Computed values

Ge, interstitial hydrogen atom neighboring a lattice vacancy, at the measured lattice, charge -2, spin 1/2, about Cs symmetry, nucleus: Ge with 3 Ge at 2.47 to 2.54 Å and 1 H at 2.64 Å, with the most spin, mean of 2 alike by DD-PBE0 on HSE06 geometries (remark: probably depends on the cell's size; sensitive to the k-mesh; the isotropic part lacks core polarization) -> a_iso(⁷³Ge) -135 MHz, ⁷³Ge axial hyperfine parameter b (defined by A∥ = a + 2b) -5.31 MHz
alpha-quartz GeO2 (space group P3121, no. 152), germanium-site silicon neighboring germanium-site hafnium, charge +1, spin 1/2, about C1 symmetry, nucleus: Ge with 4 O at 1.73 to 1.76 Å, 3.48 Å from the atom with the most spin by PBEsol on HSE06 geometries (remark: HSE06, which gave the structure, may spread the hole too far; the isotropic part lacks core polarization) -> a_iso(⁷³Ge) 2.79 MHz, ⁷³Ge axial hyperfine parameter b (defined by A∥ = a + 2b) -0.10 MHz